When BeMg2Se2Te (P3m1) is calculated with MACE-MPA-0 (machine-learned potential), the incompressibility is 54 GPa. When URuB4 (Cmmm) (+3% uniaxial strain along [001]) is calculated with rev-vdW-DF2, the calculated band-gap energy is 0.00 eV. When InGa2Al3As6 (P3m1) is calculated with r²SCAN, the θD^el is 346.0 K. We ran PET-MAD-S 1.6 (machine-learned potential) on Fr2AsOF5 (I4mm) (remark: without LO-TO splitting) and found that its highest-frequency Γ mode without LO–TO splitting is 862 cm-1. We ran MACE-MPA-0 (machine-learned potential) on MgNi2O3 (Immm) and found that its incompressibility is 154 GPa. When RbBrCl2 (R-3m) (+2% isotropic strain within the (0001) plane) is calculated with PBEsol, the calculated minimum direct energy gap is 2.541 eV. When SrY2Te4 (P2/m) is calculated with SCAN, the mean atomic volume is 37.0 Å³ per atom. When ScCuO3 (Pbcm) (at the lattice parameters of YCuO3) is calculated with PBEsol, the median energy of optical transitions is 2.428 eV. When V2Ti2O7 (Fd-3m) (at the lattice parameters of Al2Ti2O7) is calculated with HSE06 (remark: doubtful: two programs disagree under PBEsol), the highest spin moment of any atom is 1.921 Bohr magnetons. When RhCu5 (P4/mmm) is calculated with LAK, the calculated band-gap energy is 0.00 eV. We ran rev-vdW-DF2 on Ga6TeSe2S3 (P3m1) (uniaxial strain ε = +1% along [1-100]) and found that its strain energy is 0.566 meV atom⁻¹ and its uniaxial stress (tension positive) is 0.827 GPa. When Mg2Y3 (P4/mmm) (at p = 4.5 GPa) is calculated with PBEsol, the mean atomic volume is 25.1 Å³ per atom. We ran HSE06 on CaRuCuSi2 (I-4m2) (-1.5% isotropic strain within the (001) plane) and found that its calculated band-gap energy is 0.00 eV. We ran r²SCAN on LaTaO4 (Cmc21) (-1.5% uniaxial strain along [100]) and found that its strain energy is 3.202 meV atom⁻¹ and its uniaxial stress (tension positive) is -4.809 GPa. When beta-arsenic(III) telluride is calculated with LDA (remark: doubtful: the gap is so narrow that the bands may be crossed or inverted), the calculated band-gap energy is 0.12 eV. Experimentally, As2Te3 (monoclinic, C2/m) has a band gap of 1.0 eV (0 K). When MnIrO4 (P2_1) (at the lattice parameters of MnCoO4) is calculated with r2SCAN+D3(BJ), the calculated band-gap energy is 0.00 eV.